DFT results

orthorhombic CsCoS<sub>2</sub> (Immm), [001] axis strained uniaxially by -2.4%
functional: HSE06 hybrid DFT
magnetic moment per atom: 1.00 Bohr magnetons per atom

C38-type manganese aluminum germanide, biaxial ε<sub>∥</sub> = +2%, (110) plane
functional: HSE12
magnetic moment per atom: 1.32 Bohr magnetons per atom
measured: unstrained MnAlGe (Cu2Sb type, P4/nmm): saturation moment per atom = 0.567 μB

rhombohedral LiFeF<sub>6</sub> (R-3)
functional: LAK
magnetic moment per atom: 0.38 Bohr magnetons per atom

monoclinic MgVO<sub>2</sub> (C2/m), [100] axis strained uniaxially by -1%
functional: GGA-PBEsol
magnetic moment per atom: 0.00 Bohr magnetons per atom

orthorhombic Na<sub>2</sub>VI<sub>3</sub>F (Immm)
functional: GGA-PBEsol
magnetic moment per atom: 0.43 Bohr magnetons per atom

Ni3CuAl2 (P3m1)
functional: GGA-PBEsol
magnetic moment per atom: 0.04 Bohr magnetons per atom

orthorhombic Zr<sub>2</sub>VN<sub>3</sub> (Immm)
functional: DFT-LDA
magnetic moment per atom: 0.21 Bohr magnetons per atom

tetragonal Mg<sub>8</sub>Ir<sub>2</sub>MnCu (P422)
functional: LDA+SOC
remark: not the ground state
magnetic moment per atom: 0.34 Bohr magnetons per atom

orthorhombic MnNiIrPt (Pmmm)
functional: r2SCAN+rVV10
magnetic moment per atom: 1.12 Bohr magnetons per atom

antiperovskite tetramanganese nitride (Pm-3m), [001] axis strained uniaxially by +1%
functional: DFT-LDA
magnetic moment per atom: 2.19 Bohr magnetons per atom
measured: unstrained Mn4N (ε, Pm-3m): saturation moment per atom = 0.228 μB (77 K, magnetic measurement)

tetragonal ordered Mn<sub>2</sub>FeGe<sub>0.5</sub>Si<sub>0.5</sub> (P-4m2), under an applied pressure of 8 GPa
functional: GGA-PBEsol
remark: doubtful
magnetic moment per atom: 0.51 Bohr magnetons per atom

CsCl-type ZnMn
functional: r2SCAN meta-GGA
magnetic moment per atom: 1.87 Bohr magnetons per atom

TaPd2Ni (P4/mmm), -3.6% biaxial strain in the (001) plane, other dimensions held
functional: DFT-LDA
magnetic moment per atom: 0.00 Bohr magnetons per atom

monoclinic Cs<sub>2</sub>PuBr<sub>5</sub>Cl (Cm)
functional: HSE06 hybrid DFT
magnetic moment per atom: 0.44 Bohr magnetons per atom

trigonal CaMn<sub>2</sub>P<sub>2</sub> (P-3m1), [0001] axis strained uniaxially by -1.5%
functional: TPSS
magnetic moment per atom: 0.84 Bohr magnetons per atom

Zn3CoN (P4/mmm)
functional: LAK
magnetic moment per atom: 0.20 Bohr magnetons per atom